First-principles data

Task: estimate the transition-state theory on optB88-vdW//r2SCAN+rVV10 result for the reaction [C5H7O2]* + Hf(OtBu)4 → OtBu* + [C5H7O2]Hf(OtBu)3* (Hf(OtBu)4 = tetrakis(tert-butoxo)hafnium) at a full inhibitor layer of acetylacetone (enol) (bound by Hacac + OH* → C5H7O2* + H2O; 3.3 per nm²) on amorphous HfO2 with 6.7 OH per nm² (1.19 nm² cell, gas at 10 Pa) (remark: not checked against measurements; a higher saddle may lie on the way; an unconfirmed saddle; one patch of a glass that a learned potential made; with estimated vibrations).
Answer: base-10 logarithm of the reactive sticking coefficient, 250 °C -32.8

Task: estimate the transition-state theory on ωB97M-V//r2SCAN+rVV10 result for the reaction O-H* + MoO2Br2 → O-MoO2Br* + HBr on amorphous Ta2O5 with 4.7 OH per nm² (1.27 nm² cell, gas at 10 Pa) (remark: r2SCAN+rVV10 missed its lab check on sticking probabilities; a lower path may exist; one patch of a glass that a learned potential made; the slab has a lower form; with estimated vibrations).
Answer: base-10 logarithm of the reactive sticking coefficient, 250 °C 0.0

Task: estimate the transition-state theory on HSE06-D3(BJ)//r2SCAN+rVV10 result for the reaction Mo(C6H6)2 → Mo(C6H6)* + C6H6 at a full inhibitor layer of acetic acid (bound by AcOH + NH2* → C2H3O2* + NH3; 4.3 per nm²) on amorphous Si₃N₄ with 4.3×10¹⁴ cm⁻² NH₂ and 4.3×10¹⁴ cm⁻² NH (1.16 nm² cell, gas at 10 Pa) (remark: not checked against measurements; a structure isn't fully relaxed; from a constrained structure, not a true saddle; its edge-sharing tetrahedra may be unusually reactive; one patch of a glass that a learned potential made; the slab has a lower form; the true top may be higher; with estimated vibrations).
Answer: base-10 logarithm of the reactive sticking coefficient, 250 °C -14.2

Task: estimate the transition-state theory on HSE06-D3(BJ)//r2SCAN+rVV10 result for the reaction [C2H3O2]* + Mo(C6H6)2 → [C2H3O2]Mo(C6H6)* + C6H6 at a full inhibitor layer of acetic acid (bound by AcOH + OH* → C2H3O2* + H2O; 3.4 per nm²), less one molecule per cell, on non-crystalline SiO₂ with 4.1 surface OH groups per square nanometer (1.45 nm² cell, gas at 10 Pa) (remark: not checked against measurements; a structure isn't fully relaxed; from a constrained structure, not a true saddle; one patch of a glass that a learned potential made; the slab has a lower form; with estimated vibrations).
Answer: base-10 logarithm of the reactive sticking coefficient, 250 °C -18.3